DFT results

crystal, symmetry, case, theory, maximum atom-resolved spin moment [μB]
Y2CeH9, "P-3m1, #164", "neutral Y vacancy, cell size N_atoms = 36", PBEsol, 0.189
Al2PAs, R3m, "neutral As vacancy, 28-atom cell", PBEsol, 0.109